DFT results

TiKPSe$_{5}$ [P$\bar{1}$], neutral P-on-Se antisite (site 4 of 4), 32-atom cell by DFT (PBEsol) -> total magnetization of the cell 1 Bohr magnetons, largest single-site spin moment (m$_{max}$) 0.243 Bohr magnetons
Ag$_{2}$Mg$_{13}$ [P$\bar{1}$], In replacing Ag, 1 in 6 by DFT (r2SCAN) (remark: doubtful: the k-mesh, or the interpolation on it, may be too coarse) -> lattice parameter a 5.772 Å, b-axis lattice constant 7.691 Å, c-axis lattice parameter 8.058 Å
In$_{2}$La$_{4}$O [I4/mmm] by DFT (PBEsol) -> density of electronic states g(E) within roughly 0.4 eV on either side of the Fermi level 0.965 states/eV per atom, Voigt–Reuss–Hill shear modulus 17.60 GPa, Hill Young's modulus E$_{H}$ 47.85 GPa, elastic modulus C$_{11}$ 108.9 GPa, elastic modulus C$_{12}$ 38.45 GPa, elastic modulus C$_{13}$ 40.67 GPa
Sn$_{5}$Ge$_{4}$Si [Cm], Sb replacing Sn (site 5 of 5), 10% Sb by DFT (r2SCAN) -> lattice parameter a 14.29 Å, b-axis lattice constant 4.351 Å, c-axis lattice parameter 10.58 Å, average distance from the dopant site to its 4 nearest neighbors 2.717 Å, atomic volume change ΔΩ/Ω$_{0}$ 1.454 %
W2MoSeS3Te2 [Cm] by r2SCAN+D3(BJ) -> calculated energy gap 0.9 eV
Ti$_{5}$Te [Cmmm], (100) surface plane, 4.0 Å film by r2SCAN+SOC -> work function Φ 3.8 eV
ZrFeRhGa [F-43m], (110) surface, 4.3 Å film by r2SCAN+SOC -> work function Φ 4.0 eV
Au$_{3}$Pt$_{4}$ [R$\bar{3}$m] by LAK -> density of electronic states g(E) within roughly 0.4 eV on either side of the Fermi level 0.901 states/eV per atom